First-principles data

When Ni at the Mg position (Ni_Mg) in AgMg2GaTe4 (#121) (at the chemical potential limit most favorable to the defect) is calculated with r²SCAN+rVV10 with HSE06 band edges, the ΔH_f (E_F = E_VBM + E_g/2) is 0.77 eV.